r²SCAN gives vacancy-assisted Li migration in hexagonal molybdenum monocarbide (P-6m2, #187) (on Mo's site, paired with a vacancy of Mo) (remark: not checked against measurements) an E_b(solute–vacancy), with E_b > 0 for attraction of 0.42 eV.

harmonic transition-state theory on RPBE//rev-vdW-DF2 predicts that the reaction N2O* → N2* + O* on Ir(111) precovered with 7.8 CO per nm² (1.03 nm² cell) has a log₁₀(k_−1/s⁻¹), reverse step, per site with θ = 1 for each reacting adsorbate, T = 300 °C of -5.6 and a log10 of the probability of reaction per impinging gas molecule at 300 °C, provided the layer does not block it of -13.8.

r²SCAN predicts that an O atom (bonded to 3 Ga; 3.16 Å from the defect) at an O vacancy (charge +2; the missing O was bonded to 2 Ga and 1 Zn; nearest metals Ga at 1.6 Å, Ga at 2.4 Å, Zn at 2.8 Å, Ga at 3.4 Å and Ga at 3.6 Å) in a-Ga-Zn-O (cation ratio Ga:Zn = 5:1) (remark: not checked against measurements; a learned potential made the glass; without the cell's charged background, about 0.2 eV higher per unit of positive charge; with the core hole its sign may differ) has an initial-state chemical shift of the O 1s binding energy from its mean in the defect-free film of -0.05 eV and an initial-state O 1s core-level binding energy shift relative to the same atom in the defect-free structure of 0.13 eV.

r2SCAN+rVV10 gives a surface O atom (bonded to Hf, and to C of the adsorbate; 0.6 Å above the adsorbate-free surface's top heavy atom) beside intact adsorbed Cr(CO)6 on hydroxylated monoclinic HfO2(-111), with 2.3 terminal OH and 2.3 bridging OH per nm² (coverage 0.76 per nm²) (remark: a bond of the surface opens) an oxygen–hafnium bond length of 2.23 Å and a length of the O-C bond to the adsorbed species of 1.28 Å.

transition-state theory with Eckart tunneling on CCSD(T)//ωB97X-D3(BJ) gives the gas-phase protolysis MoF6 + CH3C(O)OH → Mo(CH3C(O)O)F5 + HF (remark: the same calculation in ωB97M-V missed its lab check on rates; its basis overbinds saddles with such heavy atoms, so the barrier is probably too low) a log10(k_∞/cm³ molecule⁻¹ s⁻¹) at 100 °C of -18.9, a log10(k_∞/cm³ molecule⁻¹ s⁻¹) at 200 °C of -17.9, a log10(k_∞/cm³ molecule⁻¹ s⁻¹) at 300 °C of -17.3 and a log10(k_∞/cm³ molecule⁻¹ s⁻¹) at 400 °C of -16.8.

r²SCAN gives a Te dopant on an As site adjacent to a Ga-on-As antisite in gallium arsenide (charge -1) (remark: such values missed their lab check, which had only other elements; one k-point can split like atoms by about 0.3 eV) a ΔE_B(Ga 2p) w.r.t. perfect bulk (initial-state approx., 1 atom, 1.5 Å from defect center) of -0.78 eV, a ΔE_B(Ga 2p) w.r.t. perfect bulk (initial-state approx., 1 atom, 2.0 Å from defect center) of -2.33 eV, a Ga 2p ΔBE (initial state, defective minus perfect crystal, 2-atom average at 3.1 Å from the defect center) of -0.99 eV, a Ga 2p ΔBE (initial state, defective minus perfect crystal, 2-atom average at 3.3 Å from the defect center) of 0.05 eV, a ΔE_B(Ga 2p) w.r.t. perfect bulk (initial-state approx., 1 atom, 4.2 Å from defect center) of -1.02 eV and a ΔE_B(Ga 2p) w.r.t. perfect bulk (initial-state approx., 1 atom, 4.5 Å from defect center) of 0.06 eV.

HSE06 on r2SCAN geometries gives an In atom (bonded to 6 O; 3.84 Å from the defect) at an O vacancy (charge 0; the missing O was bonded to 1 In and 2 Zn; nearest metals Zn at 1.7 Å, Zn at 1.8 Å, In at 1.8 Å, In at 3.2 Å and Ga at 3.5 Å) in amorphous In-Ga-Zn oxide (In:Ga:Zn = 3:1:2) (remark: such values missed their lab check, which had only other elements; a learned potential made the glass) a ¹¹⁵In quadrupolar coupling constant C_Q of -225 MHz.

LDA predicts that La-doped wurtzite Zn0.67Mg0.33O with La on 4.17% of cation sites and charge-compensating vacancies on 2.08% of cation sites (stress-free, one quasi-random Zn29Mg16La2O48 cell, uniform polarization reversal through the layered hexagonal structure) (remark: not checked against measurements) has a polarization reversal barrier of 43.1 meV per formula unit, a ΔE between final and initial polarization states, E_final − E_initial, with dopants kept on their original sites of 0.0 meV per formula unit and a spontaneous polarization P_s (half the switched charge along c) of 75.7 μC/cm2.

r²SCAN predicts that a Ga atom (bonded to 4 O; 3.62 Å from the defect) at an O vacancy with one H 2.2 Å away (charge -1; as H on metal; the missing O was bonded to 2 In and 1 Zn; the metals nearest to the vacant site are Zn at 1.7 Å, In at 2.0 Å, In at 2.4 Å, Zn at 2.9 Å and Ga at 3.5 Å) in amorphous In-Ga-Zn-O (In:Ga:Zn = 2:1:2) (remark: such values missed their lab check; a learned potential made the glass; metals trap two of the electrons, and in HSE06 such forms are almost never as stable as charge +1) has a nuclear quadrupole coupling constant C_Q of ⁷¹Ga of -17.9 MHz and an asymmetry parameter of the nuclear quadrupole interaction of 0.78.

HSE06 predicts that Zr on Y's site next to interstitial O in cubic Y2O3 (Ia-3) (charge 0, spin 1/2, on the Y site with 6 O at a mean 2.28 Å, about C1 symmetry, nucleus: O with 1 Zr at 2.12 Å, 1 O at 2.17 Å and 3 Y at 2.30 to 2.52 Å, part of the defect and with the most spin) (remark: this charge is never the stable one) has a net p-electron spin within the atom's projector augmented-wave sphere of 0.509 electrons.

harmonic transition-state theory on optB88-vdW//rev-vdW-DF2 gives the reaction H2* → 2 H* on Al/Ir-terminated IrAl(110) precovered with 2.9 N(CH3)2 per nm² (1.02 nm² cell) (remark: the same calculation in rev-vdW-DF2 missed its lab check on clean surfaces' barriers; the saddle is mainly another motion than the bond's breaking) a log10 k_f(200 °C) in s⁻¹ of 9.2, a log10 k_f(300 °C) in s⁻¹ of 9.7, a log10 k_f(400 °C) in s⁻¹ of 10.0, a log₁₀(k_−1/s⁻¹), reverse step, per site with θ = 1 for each reacting adsorbate, T = 300 °C of 0.8 and a log10 of the probability of reaction per impinging gas molecule at 300 °C, provided the layer does not block it of -1.9.

RPBE predicts that Fe6 cluster on Mo(110) (lowest form found, unreacted with the surface) (remark: the same calculation in r2SCAN+rVV10 missed its lab check) has a −E_form per atom of the adsorbed cluster, relative to isolated adatoms (positive = stable) of 0.30 eV, a binding energy of one atom to the rest of the adsorbed cluster, relative to an isolated adatom (positive if bound) of 0.48 eV, a formation energy per atom relative to the bulk metal of 0.20 eV, an E_b = (E_slab + n E_atom − E_cluster/slab)/n of 4.07 eV, a fragmentation energy into adsorbed clusters of 4 and 2 atoms of 0.51 eV and a fragmentation energy into adsorbed clusters of 3 and 3 atoms of 0.65 eV.

r2SCAN+rVV10 predicts that a polar o-phase (Pca21) ZrO2 (101) film with 8 layers of metal ions and vacuum on both sides (polar axis c, 1×2 cell, with 3 × (F⁻ added on the positive face and O replaced by F on the negative face) per 74 Å² cell) (remark: not checked against measurements; the k-mesh can miss a band edge) has an EA (bulk band edge, negative polar face) of 2.95 eV.

r2SCAN+rVV10 predicts that the etch step Cl2(g) → Cl (on the site's neighbour Si) + Cl (on the site's own Si), with the surface's Si-Si parted (the first reaction of Cl2 near the Si-Si back bond of (*Si)(*SiH)2SiH) on Si(110), with one H on each top Si atom (1.25 nm² cell) (remark: not checked against measurements) has an initial-state adsorption energy E_ad (negative for binding) of -0.22 eV and a product energy relative to the separated reactants of -2.58 eV.

r²SCAN gives (111) cleavage with H occupying interstitial sites on the fracture plane in cubic rhodium (Fm-3m, #225) (8.0 H per nm² or 1 per 2 primitive cells of the plane, neutral cell, cut between atomic planes 2.19 Å apart, with H in the crystal before cleaving) a H Bader charge of -0.08 e, a d_min(H-Rh) of 1.946 Å and a sheet-normal dilatation of 0.12 Å.

PBEsol on r2SCAN geometries gives a Sc dopant on an Al site in trigonal Al3Ni2 (P-3m1, #164) (the lowest of the inequivalent sites, rich limits set by the pure elements or spontaneous vacancies, ignoring other compounds) (remark: not checked against measurements) a solution energy of Sc under Ni-rich conditions, relative to bulk Sc of -0.35 eV and a solution energy of Sc under Al-rich conditions, relative to bulk Sc of 0.69 eV.

rev-vdW-DF2//r2SCAN+rVV10 predicts that the removal of one surface atom as NH3(g) on AlN(10-10) terminated by one NH2 per top Al and one H per top N, loaded with 6.5 HF/nm² (0.93 nm² cell) (remark: not checked against measurements; an upper bound) has a ΔE_rem (minimum over sites found, any ligands supplied by the surface) of 0.28 eV.

r²SCAN gives cubic iron monoaluminide (Pm-3m, #221) (in tension along [111], other stresses relaxed) (remark: a lower, probably false magnetic state was set aside; run without spin, though a magnetic state lies lower at the highest stress) a minimum acoustic wave modulus ρv_min² (12.5% strain in tension) of 45.7 GPa and a minimum acoustic wave modulus ρv_min² (15% strain in tension) of 31.8 GPa.

r2SCAN+rVV10 predicts that the reaction PH3(g) + Cl* → PH2* + HCl(g) (exchange with a surface group; the molecule's H atom bonds to the surface group's Cl atom, and the rest of the molecule stays on the surface) at a surface Ga atom on GaP(001) in its 2×4 mixed-dimer structure, otherwise bare (a neighbouring P bears H, 2.36 nm² cell) has a change in the slab's outward dipole per supercell on going from the initial surface to the saddle point of 0.43 e Å and an outward dipole moment change Δμ per cell after the reaction step, relative to the surface before it, excluding any gas-phase product of 0.44 e Å.

ωB97X-D3(BJ) gives the gas-phase reaction Ru(C2H5)Cp(CO)2 + Si(OH)(OSiH3)3 → Ru(OSi(OSiH3)3)Cp(CO)2 + C2H6 (second reactant: a molecular model of a lone silanol; surface modeled: silica) a Ru–C interatomic distance for the bond that reacts in the first reactant of 2.13 Å, a Mayer bond order in reactant 1 of the Ru–C bond involved in the reaction of 0.91, a q_Hirshfeld(Ru) in the first reactant of 0.33 e, a length of the reacting H–O bond in the second reactant of 0.96 Å and a H-O Mayer BO (reacting bond, reactant 2) of 0.93.

r2SCAN ΔSCF predicts that a Si-on-C antisite adjacent to a Cl dopant on a C site in 4H-silicon carbide (4H polytype, charge +1, on the C site with 4 Si at 1.88 to 1.90 Å and the C site with 4 Si at 1.89 Å, atom: Cl with 4 Si at 2.23 to 2.65 Å, part of the defect) (remark: such values missed their lab check, which had only other elements) has a ΔE_B(Cl 2p) relative to Cl_C (q = +3) of -1.21 eV, an initial-state contribution to the Cl 2p core-level shift relative to substitutional Cl on the C site in charge state +3 of -1.18 eV and a final-state component of the Cl 2p CLS (vs. Cl_C with q = +3) of -0.03 eV.

r2SCAN+rVV10 predicts that a neutral S atom on C's site in H-covered 4H-SiC(11-20) (1.07 nm² cell) (remark: this method missed its lab check; includes a rearrangement of the surface) has a segregation energy from the fifth atomic layer to the fourth atomic layer (negative if favourable) of -0.01 eV.

BEEF-vdW on rev-vdW-DF2 geometries predicts that an ordered monolayer of the thiol C18H38S (R-SH → RS* + ½ H2, R = octadecyl) on bare Ru(0001) (remark: this kind of calculation missed its lab check) has a packing density with the lowest energy per molecule among 3.97, 4.54 and 5.29 of 5.29 molecules/nm².

rev-vdW-DF2 gives bond scission in Ta(CO)2* to give Ta(CO)* and CO* on the N-terminated ε-TaN(10-11) slab a d_TS(Ta-C), breaking bond of 3.21 Å, a modulus of the imaginary harmonic frequency of the transition structure on a rigid slab of 61 1/cm, a net Bader charge on the adsorbate in the activated complex of -0.59 e and a ΔE_ZPE‡ for the forward reaction of 0.01 eV.

r2SCAN with a full core hole gives an O atom (neighbours Ga at 1.84 Å (which has 4 O), Zn at 1.89 Å (4 O), Zn at 1.95 Å (4 O)) in amorphous InGaZnO4 of low density (5.53 g/cm³) (defect-free, quenched sample 8, 1 eV broadening, energy scale calibrated to ZnO's measured peak) (remark: not checked against measurements; a learned potential made the glass) an O K-edge absorption intensity at the top of peak 1 of 2 (as a cross section) of 1.31 Mb and an O K-edge XAS peak cross-section (peak 2 of 2) of 0.40 Mb.

r²SCAN gives dissolved Sb in TiSi (Pnma) (rich limits set by the pure elements or spontaneous vacancies, ignoring other compounds) (remark: not checked against measurements) an equilibrium interstitial diffusion activation energy Q in the Ti-rich limit, measured from its lowest-energy site of 7.86 eV and an equilibrium interstitial diffusion activation energy Q in the Si-rich limit, measured from its lowest-energy site of 6.25 eV.

LAK with a full core hole on r2SCAN geometries gives an O atom (neighbours Ga at 1.94 Å (which has 6 O), Ga at 1.97 Å (5 O), In at 2.06 Å (5 O); 2.81 Å from the defect) at an O vacancy (charge 0; the missing O was bonded to 2 In and 1 Ga; nearest metals In at 2.2 Å, In at 2.3 Å, Ga at 2.9 Å, In at 3.0 Å and Zn at 3.4 Å) in amorphous In-Ga-Zn-O (In:Ga:Zn = 2:3:1) (1 eV broadening, energy scale calibrated to ZnO's measured peak) (remark: not checked against measurements; a learned potential made the glass; it may ionize in a larger cell) an O K-edge absorption intensity at the top of peak 1 of 3 (as a cross section) of 0.45 Mb, an O K-edge XAS peak cross-section (peak 2 of 3) of 0.93 Mb and an O K-edge XANES peak cross-section (peak 3 of 3) of 0.84 Mb.

HSE06 on r2SCAN+rVV10 geometries predicts that wurtzite GaN with Mg on 16.7% of the cation sites and Si on 16.7% of the cation sites ((0001) film at +2% biaxial strain, one quasi-random Ga32Mg8Si8N48 cell, uniform polarization reversal through the layered hexagonal structure) (remark: not checked against measurements) has a polarization reversal barrier of 439.6 meV per formula unit.

LDA on PBEsol geometries gives oxygen atoms inserted at random interstitial positions in hexagonal cobalt (P63/mmc, #194) (3.1 per 100 lattice sites, begun with parallel moments) a magnetic moment magnitude averaged over atoms of 1.47 μB and a max. abs. site magnetic moment of 1.64 μB.

r2SCAN+rVV10 gives a free-standing rutile (P42/mnm) TiO2(001) slab with 10 cation layers (2×2 cell, with 3 × (O added as a peroxide) on each face per 84 Å² cell) (remark: not checked against measurements) a cation interlayer distance d_1,2, counted from the surface and averaged over the two sides of the slab of 1.051 Å, a cation interlayer distance d_2,3, counted from the surface and averaged over the two sides of the slab of 1.847 Å, a cation interlayer distance d_3,4, counted from the surface and averaged over the two sides of the slab of 1.192 Å, a cation interlayer distance d_4,5, counted from the surface and averaged over the two sides of the slab of 1.750 Å and a cation interlayer distance d_5,6, counted from the surface and averaged over the two sides of the slab of 1.225 Å.

HSE06 predicts that C on O's site next to La on Hf's site in HfZrO4 (Pc) (polar orthorhombic phase, Hf and Zr in alternate (001) planes, charge 0, spin 1/2, on the O site with 2 Hf and 2 Zr at a mean 2.19 Å, about C1 symmetry, nucleus: O with 1 C at 1.40 Å, 1 Hf at 2.30 Å and 2 Zr at 2.30 Å, 1.4 Å from the atom with the most spin) (remark: this charge is never the stable one) has a smallest-magnitude principal value of the ¹⁷O hyperfine tensor of 7.04 MHz, a principal component of A(¹⁷O) with the second-largest magnitude of 8.38 MHz, a largest-magnitude principal value of the ¹⁷O hyperfine tensor of -60.3 MHz and a core correction A_1c to the ¹⁷O Fermi-contact hyperfine coupling of 18.5 MHz.

HSE06 gives a Ge dopant on an Al site adjacent to a Cl dopant on an O site in α-alumina (R-3c, #167) (charge +1, spin 1/2, about C1 symmetry, nucleus: O with 3 Al at 1.85 to 2.01 Å and 1 Ge at 2.18 Å, 2.18 Å from the atom with the most spin) (remark: this charge is never the stable one) a smallest-magnitude principal value of the ¹⁷O hyperfine tensor of -40.3 MHz, a principal component of A(¹⁷O) with the second-largest magnitude of -40.4 MHz, a largest-magnitude principal value of the ¹⁷O hyperfine tensor of -76.6 MHz and a core correction A_1c to the ¹⁷O Fermi-contact hyperfine coupling of 9.25 MHz.